{"compound": "ZrCl4(AsH3)(g) dissociating to ZrCl4(g) and AsH3(g)", "method": "r²SCAN-D4//ωB97X-D3(BJ)", "remark": "not checked against measurements", "bond dissociation energy at 0 K [eV]": 0.25}